Computed values

| crystal | symmetry | method | near-Fermi-level density of states (DOS, window half-width ≈ 0.4 eV) [states/eV per atom] |
|---|---|---|---|
| La$_{2}$AsSe | I4$_{1}$/amd | DFT-LDA | 0.373 |